{"compound": "CaPdPb", "space_group": "Pnma, #62", "method": "r²SCAN", "total magnetic moment per atom [μ_B/atom]": 0.00}
{"compound": "LiMg14AlO16", "space_group": "Pmmm, #47", "system": "(001) surface plane", "method": "r²SCAN", "remark": "may be polar", "surface energy [J m-2]": 1.43}